Formula; Space group; System; Method; Result; expt.
MgPdTi; P4/nmm; Nb substitutional on Ti (Nb_Ti), substitution level 1/8; HSE12s; density of states within about 0.4 eV of the Fermi level 0.461 states/eV per atom; -
NaAlSi; P4/nmm; Ge substituting for Si, 1 in 8; LDA; density of states within about 0.4 eV of the Fermi level 0.151 states/eV per atom; -
Al4Ba2GeSi3; C222; Sn substitutional on Si (Sn_Si) (5-fold site), substitution level 1/9; HSEsol; density of states within about 0.4 eV of the Fermi level 0.266 states/eV per atom; -
Nb2Ta5Ti; I4/mmm; neutral antisite Ta on the Nb sublattice (Ta_Nb), periodic cell with 32 atoms; GGA-PBEsol; density of states within about 0.4 eV of the Fermi level 1.390 states/eV per atom; -
Pt6ScZn; P4/mmm; Ga substitutional on Zn (Ga_Zn), substitution level 1/4; HSE; density of states within about 0.4 eV of the Fermi level 0.523 states/eV per atom; -
RhSiTa; Pnma; Ag substitutional on Rh (Ag_Rh), 25% Ag doping; TPSS; density of states within about 0.4 eV of the Fermi level 0.456 states/eV per atom; -
In5IrZr; P4/mmm; neutral antisite Zr on the In sublattice (Zr_In) (12-fold site), periodic cell with 28 atoms; GGA-PBEsol; density of states within about 0.4 eV of the Fermi level 0.477 states/eV per atom; -
HfN6Y5; C2/m; neutral Y monovacancy (V_Y) (site 3 of 3), periodic cell with 36 atoms; AM05; density of states within about 0.4 eV of the Fermi level 0.076 states/eV per atom; -
Ta6W; C2/m; -; BEEF-vdW; density of states within about 0.4 eV of the Fermi level 1.163 states/eV per atom; -
NbRu2Al; Fm-3m; Sb substituting for Ru, 25% Sb; r²SCAN; density of states within about 0.4 eV of the Fermi level 0.417 states/eV per atom; -
Pt5Ti3; P4/mmm; neutral Pt monovacancy (V_Pt) (next to 2 Pt and 8 Ti), periodic cell with 32 atoms; r²SCAN; density of states within about 0.4 eV of the Fermi level 0.513 states/eV per atom; -
Co2Si4Zr3; C2/m; -; optB88-vdW; density of states within about 0.4 eV of the Fermi level 0.611 states/eV per atom; -
Ge2Ru2Sc; I4/mmm; neutral antisite Ru on the Sc sublattice (Ru_Sc), periodic cell with 25 atoms; r²SCAN; density of states within about 0.4 eV of the Fermi level 0.544 states/eV per atom; -
Cu2LaMgSi2; C2/m; neutral antisite Mg on the Si sublattice (Mg_Si), periodic cell with 24 atoms; r2SCAN+rVV10+SOC; density of states within about 0.4 eV of the Fermi level 0.318 states/eV per atom; -
D022 VPt3; I4/mmm; -; HISS; "density of states within about 0.4 eV of the Fermi level 0.483 states/eV per atom; spin polarisation near the Fermi level 45.12 %; largest spin moment on one atom 2.058 μB"; VPt3 (phase not stated): ordered moment = 1 μB (for V, 1.7 K, atomically ordered)
AsP2Pd3Sr2; Immm; neutral antisite Sr on the Pd sublattice (Sr_Pd) (site 1 of 4), periodic cell with 32 atoms; GGA-PBEsol; density of states within about 0.4 eV of the Fermi level 0.341 states/eV per atom; -